{"compound": "hydroxylated m-HfO2(-111), OH_t = 2.3 nm⁻² and OH_br = 2.3 nm⁻² (t = terminal, br = bridging)", "system": "reaction OH* + aniline → NHPh* + H2O (surface group's replacement), surface supercell of 1.31 nm²", "method": "ωB97M-V//r²SCAN+rVV10", "remark": "not checked against measurements", "E_ads before reaction (negative = bound) [eV]": -1.68, "reaction energy from separated reactants to separated products [eV]": 0.16, "reaction energy ΔE, separated reactants → separated products, at the most favorable site found [eV]": 0.02, "energy of the adsorbed products relative to the separated reactants, before desorption [eV]": -0.96, "energy required to desorb the gaseous product [eV]": 1.12}
{"compound": "hcp Ru Σ13 (31-40)[0001] symmetric tilt grain boundary containing Zn", "system": "Γ = 1/0.83 atoms/nm²", "method": "RPBE", "remark": "the same calculation in r2SCAN missed its lab check", "energy change on moving the solute from a substitutional site in bulk Ru to the most stable segregation site [eV]": -0.69}
{"compound": "gaseous SnF3(NH2)", "system": "name: amidotrifluorotin", "method": "ωB97M-V without VV10//ωB97X-D3(BJ)", "magnitude of the dipole moment [D]": 3.65}
{"compound": "gas-phase reaction TeMe(OiPr) → TeMe + OiPr", "method": "PBE0-D3(BJ)", "remark": "not checked against measurements; spin-orbit coupling is treated only roughly", "bond dissociation energy at 298 K (as an enthalpy) [kJ mol⁻¹]": 204.8, "entropy change of the reaction at 298 K and 1 bar [J/(mol K)]": 162}
{"compound": "underdense amorphous InGaZnO4 of density 5.24 g/cm³", "system": "O atom (bonded to 2 Ga and 1 Zn; 3.21 Å from the defect) at interstitial H (charge -1; as H on metal; nearest metals Ga at 1.6 Å, Zn at 1.8 Å, Ga at 3.0 Å, Zn at 3.2 Å and Ga at 3.3 Å)", "method": "DFT (r2SCAN)", "remark": "such values missed their lab check; a learned potential made the glass; usually not the lowest form at this charge", "¹⁷O quadrupolar coupling constant C_Q [MHz]": 5.31, "EFG tensor asymmetry": 0.22}
{"compound": "Ga-doped layered hexagonal Al0.75Sc0.25N (8.33% of cation sites, layers held flat)", "system": "0% biaxial strain relative to the wurtzite phase's (0001) plane, one Al32Sc12Ga4N48 SQS cell", "method": "DFT (PBEsol)", "remark": "not checked against measurements", "cell parameter a [Å]": 3.229, "c lattice parameter [Å]": 4.495}
{"compound": "the gas-phase addition VOCl3 + H2 → VH(OH)Cl3", "method": "ωB97X-D3(BJ)", "hydrogen–hydrogen distance for the ruptured bond in the reaction product [Å]": 3.15, "MBO of the cleaved H–H bond in the product": 0.00, "length of the new vanadium–hydrogen bond in the reaction product [Å]": 1.54, "Mayer bond order (MBO) of the newly formed V–H bond in the product": 0.86, "length of the new hydrogen–oxygen bond in the reaction product [Å]": 0.97, "Mayer bond order (MBO) of the newly formed H–O bond in the product": 0.91}
{"compound": "CHNH* dissociation to CNH* + H* on the HfN(100) surface exposing both Hf and N", "method": "harmonic transition-state theory on RPBE//rev-vdW-DF2", "remark": "the program warned about an electronic state", "log10 of the forward rate constant in s⁻¹ at 200 °C": 1.1, "log10 of the forward rate constant in s⁻¹ at 300 °C": 3.2, "log10 of the forward rate constant in s⁻¹ at 400 °C": 4.7, "log10 of the backward rate constant in site⁻¹ s⁻¹ at 300 °C and unit coverages": 6.6}
{"compound": "the reaction MoCp(CO)2(NO)* → Mo(cyclo[CCHCHCHCH])(CO)2(NO)* + H* on Mo(110) precovered with 1.1 (Cp) per nm²", "system": "1.75 nm² cell", "method": "rev-vdW-DF2", "remark": "this method missed its lab check on clean surfaces' barriers; it may split as it lands; the barrier may be too high, as the path starts above the reactants' lowest state", "activation energy from the adsorbed reactant [eV]": 2.21}
{"compound": "bare W(110)", "system": "reaction Mo(CO)6 → Mo(CO)6* (between the inhibitors) at a full inhibitor layer of isopropanol (bound by iPrOH → C3H7O* + ½ H2; 4.0 per nm²), less one molecule per cell,, 1.48 nm² cell", "method": "optB88-vdW//r²SCAN+rVV10", "remark": "not checked against measurements; the inhibitors move aside, over an unknown barrier; the top may be a constrained point on the way into the layer", "transition-state energy relative to the separated reactants [eV]": 0.44, "transition-state energy relative to the adsorbed state [eV]": 0.96}
{"compound": "reaction Ta(HN(CH3)2)(N(CH3)2)2(NH2)* → Ta(N(CH3)2)2(NH2)* + HN(CH3)2* on N-terminated ε-TaN(10-11)", "method": "harmonic transition-state theory on RPBE//rev-vdW-DF2", "log10 of the forward rate constant in s⁻¹ at 200 °C": 10.3, "log10 of the forward rate constant in s⁻¹ at 300 °C": 10.8, "log10 of the forward rate constant in s⁻¹ at 400 °C": 11.2, "log10 of the backward rate constant in site⁻¹ s⁻¹ at 300 °C and unit coverages": -5.8}
{"compound": "the gas-phase dissociative electron attachment e⁻ + Cu(OH)(dmap) → Cu(OH)⁻ + dmap", "system": "dmap: 1-dimethylamino-2-propoxo", "method": "PBE0-D3(BJ)//ωB97X-D3(BJ)", "remark": "not checked against measurements", "thermodynamic energy threshold E_thr at 0 K [eV]": 2.22}
{"compound": "gas-phase reaction SiH2Cl2 + CH3OH → SiHCl2OCH3 + H2", "method": "CCSD(T)//ωB97X-D3(BJ)", "remark": "the same calculation in ωB97M-V missed its lab check on activation energies", "enthalpy barrier at 298 K with respect to the free reactants on the singlet potential energy surface [kJ mol⁻¹]": 116.5}
{"compound": "O-covered TiN(111) (1 ML O in the sites the next N layer would occupy), 1/3 of the O carrying H", "system": "reaction O-H* + MoO2Cl2 → O-MoOCl2(OH)*, supercell area of 0.93 nm²", "method": "RPBE//r²SCAN+rVV10", "remark": "r2SCAN+rVV10 missed its lab check on barriers", "transition-state energy relative to the separated reactants [eV]": 0.10}
{"compound": "gaseous Hf(NMe2)3(NEt2)", "method": "PBE0-D3(BJ)", "magnitude of the dipole moment [D]": 0.28, "highest occupied molecular orbital eigenvalue, ε_HOMO [eV]": -5.66, "calculated HOMO–LUMO gap [eV]": 5.39, "ZPE [kJ mol⁻¹]": 1002.5, "entropy at 298 K and standard pressure [J/(mol K)]": 676, "strongest IR band position (harmonic) [cm⁻¹]": 2961}
{"compound": "wurtzite AlN doped with 33.3% In on the cation sites", "system": "biaxially strained (0%) (0001) film, single Al32In16N48 SQS, coherent polarization reversal through the layered hexagonal phase", "method": "r²SCAN+rVV10", "remark": "this method missed its lab check; real films switch at far lower fields", "Ec (intrinsic, max. path slope, forward) [MV/cm]": 41.7, "intrinsic Ec from the steepest slope of the path (backward) [MV/cm]": 42.2}
{"compound": "dangling bond of N3≡Ga• type near the GaN(0001)/HfO2 interface", "system": "0.7 Å into the GaN from interface 1, the Ga face, (0001), of GaN against HfO2, total charge 0, reaction: Ga• + H2 → Ga-H + H", "method": "r²SCAN+rVV10", "remark": "one path at one site in one model; the end was held apart, and is no minimum; the released atom ends up bonded, not free; not checked against measurements", "total-energy change from initial to final state [eV]": 0.81}
{"compound": "gaseous RuI2(CO)2", "system": "name: dicarbonyldiiodoruthenium", "method": "binary-encounter-Bethe (BEB) theory on Hartree-Fock orbitals with an ωB97M-V threshold", "remark": "not checked against measurements; Hartree-Fock's electronic state may differ from DFT's", "total ionization cross section at an incident electron energy of 10 eV [Å²]": 0.648, "total ionization cross section at an incident electron energy of 12 eV [Å²]": 2.37, "total ionization cross section at an incident electron energy of 15 eV [Å²]": 5.26, "total ionization cross section at an incident electron energy of 20 eV [Å²]": 9.30, "total ionization cross section at an incident electron energy of 30 eV [Å²]": 14.9, "total ionization cross section at an incident electron energy of 50 eV [Å²]": 18.8}
{"compound": "rutile TiO2 with 1 Be for Ti and 2 interstitial H in 8 formula units", "system": "lowest arrangement found, stress-free, space group P1, the ideal rutile cell's axes a ≤ b, single domain at 0 K and fixed strain", "method": "r²SCAN+rVV10 with PBEsol's Born charges and ε∞", "remark": "this method missed its lab check; the rutile cell is partly reconstructed; the cell is polar, so this may be a frozen ferroelectric's response; undoped rutile TiO2 comes out much too soft", "smallest eigenvalue of the static dielectric tensor": 43.0, "middle eigenvalue of ε_static": 47.5, "maximum static dielectric eigenvalue ε_max": 69.6}
{"compound": "amorphous InGaZnO_x (In/Ga/Zn molar ratio 3/2/1)", "system": "O atom (bonded to 2 In and 1 Ga; 3.96 Å from the defect) at interstitial H (charge -1; as H on metal; nearest metals In at 1.7 Å, Zn at 2.8 Å, In at 3.1 Å, Ga at 3.2 Å and Ga at 3.2 Å)", "method": "DFT (r2SCAN)", "remark": "not checked against measurements; a learned potential made the glass; usually not the lowest form at this charge; without the cell's charged background, about 0.2 eV higher per unit of positive charge; with the core hole its sign may differ", "initial-state contribution to the O 1s binding energy shift from the average over O atoms in the defect-free film [eV]": 0.23, "initial-state oxygen 1s core-electron binding energy minus that of the same atom without the defect [eV]": -0.11}
{"compound": "amorphous InGaZnO_x (In/Ga/Zn molar ratio 1/2/1)", "system": "Zn atom (bonded to 4 O; 3.49 Å from the defect) at an O vacancy holding one H (charge -1; as H on metal; the missing O was bonded to 1 In, 1 Ga and 1 Zn; nearest metals In at 2.0 Å, Zn at 2.1 Å, Ga at 2.6 Å, Ga at 3.2 Å and Zn at 3.5 Å)", "method": "DFT (r2SCAN)", "remark": "not checked against measurements; a learned potential made the glass; metals trap two of the electrons, and in HSE06 such forms are almost never as stable as charge +1; includes a lasting rearrangement of the glass; without the cell's charged background, about 0.2 eV higher per unit of positive charge; with the core hole its sign may differ", "initial-state contribution to the Zn 1s binding energy shift from the average over Zn atoms in the defect-free film [eV]": 0.05, "initial-state zinc 1s core-electron binding energy minus that of the same atom without the defect [eV]": 0.05}
{"compound": "gas-phase dissociative electron attachment e⁻ + ZnMe(OiPr) → ZnMe⁻ + OiPr", "method": "B2GP-PLYP-D3(BJ)//ωB97X-D3(BJ)", "remark": "not checked against measurements", "thermodynamic energy threshold E_thr at 0 K [eV]": 3.10}
{"compound": "amorphous indium gallium oxide with an atomic In:Ga ratio of 1:1", "system": "Ga atom (bonded to 4 O; 2.49 Å from the defect) at an O vacancy holding two H (charge 0; as two H on metals; the missing O was bonded to 1 In and 2 Ga; nearest metals Ga at 1.8 Å, In at 2.1 Å, Ga at 2.9 Å, Ga at 3.0 Å and Ga at 3.3 Å)", "method": "LAK on r²SCAN geometries", "remark": "such values missed their lab check; a learned potential made the glass; includes a lasting rearrangement of the glass", "quadrupole interaction constant C_Q of the ⁷¹Ga nucleus [MHz]": 28.6}
{"compound": "borosilicate glass with four B to 15 Si (modelled as Si30B8O72)", "system": "reaction Si-O + HF → Si-F + H-O of one molecule with one Si-O bond, lowest found in a search over such bonds", "method": "rev-vdW-DF2 on r²SCAN+rVV10 geometries", "remark": "barely checked against measurements; the glass is a bond-switching model; probably about 0.2 eV too low, to judge by coupled cluster on molecules", "ETS (vs. free gas + empty glass) [eV]": 0.60}
{"compound": "SiCl3CH3(ads) on TaSi2(10-12) with Si termination", "method": "detailed balance with unit sticking on optB88-vdW//rev-vdW-DF2", "remark": "the same calculation in rev-vdW-DF2 missed its lab check on binding energies", "log10(k_des/s⁻¹) at 200 °C": 10.9, "log10(k_des/s⁻¹) at 300 °C": 11.7, "log10(k_des/s⁻¹) at 400 °C": 12.3}
{"compound": "Ga-doped layered hexagonal Al0.83Sc0.17N (8.33% of cation sites, layers held flat)", "system": "stress-free, Al36Sc8Ga4N48 SQS supercell, one configuration", "method": "DFT-LDA", "remark": "not checked against measurements", "relative energy with respect to the wurtzite phase [meV per formula unit]": 129.7}
{"compound": "monoclinic zirconia", "space_group": "P21/c", "system": "N at an interstitial site, charge -1, on the O site with 3 Zr at 2.05 to 2.16 Å, atom: N with 1 O at 1.49 Å and 3 Zr at 2.11 to 2.17 Å, part of the defect", "method": "HSE06 ΔSCF on r²SCAN geometries", "remark": "such values missed their lab check", "N 1s binding energy minus that of nitrogen substituting for oxygen in charge state -1 [eV]": 2.07}
{"compound": "Si(100)-(2×1), with one H on each dimer atom", "system": "ordered monolayer of the alkyne C14H26 (Si-H* + R-C≡CH → Si-CH=CHR*, R = dodecyl), 3.38 molecules per nm², 2 per cell", "method": "optB88-vdW on rev-vdW-DF2 geometries", "remark": "not checked against measurements", "average reaction energy per adsorbate (uncoated surface and gas as reference, negative = favourable) [eV]": -3.37}
{"compound": "CH3Cl* dissociation to CH3* + Cl* on the IrAl(110) surface exposing both Al and Ir", "method": "harmonic transition-state theory on optB88-vdW//rev-vdW-DF2", "remark": "the same calculation in rev-vdW-DF2 missed its lab check on barriers", "log10 of the forward rate constant in s⁻¹ at 200 °C": 5.4, "log10 of the forward rate constant in s⁻¹ at 300 °C": 6.9, "log10 of the forward rate constant in s⁻¹ at 400 °C": 8.0, "log10 of the backward rate constant in site⁻¹ s⁻¹ at 300 °C and unit coverages": -2.7, "log10 of the reaction probability per incident gas molecule at 300 °C": -4.9}
{"compound": "heavily doped Si (Fd-3m) with Sb substituting for 1.85% of the host atoms (9.2×10²⁰ cm⁻³)", "system": "periodic neutral impurities, r2SCAN lattice of the undoped host, spin-orbit coupling neglected", "method": "DFT (r2SCAN)", "remark": "not checked against measurements", "penetration of the Fermi level into the conduction band [eV]": 0.260}
{"compound": "adsorbate-free Cu(111)", "system": "surface Cu atom (bonded to 9 Cu, and to N of the adsorbate; 0.1 Å above the adsorbate-free surface's top heavy atom) beside intact adsorbed 1,2,4-triazole, θ = 1.14 nm⁻²", "method": "r²SCAN on r²SCAN+rVV10 geometries", "Bader charge on Cu in the ground state [e]": 0.18, "Bader charge on Cu in the core-hole state, including the charge of the hole [e]": 0.68}
{"compound": "the aqueous cleavage of the Si-Si bond of SiH-Si under the dimer of a nine-atom cage cut from Si(100) and capped with H (a cluster model of silicon) by HF2⁻", "system": "3 further explicit waters, etchant at 1 mol/L, direct path with no adduct", "method": "r²SCAN-D4/SMD//B3LYP-D4", "remark": "this method missed its lab check", "complexation free energy at 25 °C (reactant complex minus separated reactants) [kJ mol⁻¹]": 30.4, "free energy of TS1 (forming Si-F, breaking Si-Si) relative to isolated reactants at 25 °C [kJ mol⁻¹]": 112.5, "Gibbs free energy change from the separated reactants to the bond-cleaved intermediate bearing a new group on the central atom at 25 °C [kJ mol⁻¹]": 89.4, "ΔG(separated reactants → TS2) at 25 °C with 2 H transfers in TS2 [kJ mol⁻¹]": 96.6, "Gibbs energy ΔG of the post-reactive complex relative to the reactants at infinite separation (25 °C) [kJ mol⁻¹]": -40.7}